Simulation summary

| formula | case | functional | remark | result |
|---|---|---|---|---|
| hydroxylated (-111) face of monoclinic-phase HfO2 bearing 2.3 terminal and 2.3 bridging OH groups per square nanometer | F atom (in F5W; bonded to W, and to Hf of the surface; F-W 2.11 Å, F-surface Hf 2.09 Å) of the adsorbed product of the step O-H* + WF6 → O-WF5* + HF, at a coverage of 0.76/nm² | PBEsol ΔSCF on r2SCAN+rVV10 geometries | not checked against measurements; the product may have lower forms | ΔE_B(F 1s) relative to W-bonded F in WF6 gas -3.08 eV |
| amorphous Al2O3 with 7.2 OH groups/nm² | F atom (bonded to Hf, and to Al of the surface) of intact adsorbed HfF4, at a coverage of 0.90/nm² | HSE06 ΔSCF on r2SCAN+rVV10 geometries | not checked against measurements; one small patch, and a learned potential made the glass; the surface is metastable, as it has a lower form; a bond of the surface opens | ΔE_B(F 1s) relative to Hf-bonded F in HfF4 gas -2.41 eV |
| dimerized Si(100) (2×1) with a monolayer of F, one on each dimer atom | F atom (bonded to Si of the surface; one of 2 alike) of reacted XeF2 (split into Xe (with no bond to the surface) and 2 × F (on Si)), at a coverage of 0.85/nm² | r2SCAN ΔSCF on r2SCAN+rVV10 geometries | not checked against measurements; other products may be lower | ΔE_B(F 1s) relative to Xe-bonded F in XeF2 gas 0.76 eV; initial-state contribution to the F 1s core-level shift relative to F bonded to Xe in gas-phase XeF2 1.69 eV; F 1s final-state shift (screening part only) vs. Xe-bonded F in XeF2(g) -0.93 eV |
| α-quartz SiO2 | pair made of F at the O position and Sn at the Si position, charge +1, atom: F with 1 Si at 1.61 Å, part of the defect | r2SCAN ΔSCF | such values missed their lab check, which had only other elements | ΔE_B(F 1s) relative to F_O (q = +1) -2.71 eV; initial-state F 1s binding-energy shift with respect to the F_O defect with charge +1 -2.84 eV; final-state contribution to the F 1s core-level shift relative to F on the O site in charge state +1 0.13 eV |
| β-Si3N4(0001) with 6.0 NH2 and 6.0 NH per nm² | F atom (bonded to Ta; accepting an H bond from N; one of 5 alike) of intact adsorbed TaF5, coverage 0.67 per nm² | HSE06 ΔSCF on r2SCAN+rVV10 geometries | not checked against measurements | F 1s core-electron binding energy shift (ΔCEBE) from F attached to Ta by a bond of 1.88 Å in gaseous TaF5 -2.95 eV |
| Mo(110), with half a layer of O in threefold hollows (2×1) | F atom (in F4Mo; bonded to Mo; one of 3 alike) of reacted MoF6 (split into F4Mo (on Mo and O) and 2 × F (on Mo)), coverage 0.89 per nm² | RPBE ΔSCF on r2SCAN+rVV10 geometries | not checked against measurements; other products may be lower | F 1s core-electron binding energy shift (ΔCEBE) relative to F bound to Mo in an isolated MoF6 molecule once the adsorbate-free substrate's work function is added -4.20 eV |